DFT-r2SCAN run on Hf2NiAl3 [P6_3/mmc, hexagonal], molybdenum dopant on a hafnium site, 1 out of 12 finished: energy of substitution = 0.41 eV
rVV10 run on TiSnS3Se [Cm, monoclinic] finished: density of electronic states g(E) within roughly 0.2 eV on either side of the Fermi level = 0.337 states/eV per atom
DFT-HSE06 run on Cd2Hg3STe4 [Cm], neutral Hg vacancy (site 1 of 3), 30-atom cell finished: theoretical widest band gap in the vicinity of the Fermi level = 0.286 eV, theoretical HOMO-LUMO energy gap ΔEHL = 0.000 eV
DFT (LDA) run on Cs2SnBrI3 [Immm, orthorhombic] (remark: doubtful: it includes the strain energy of another functional's geometry) finished: heat of formation = -1.43 eV/atom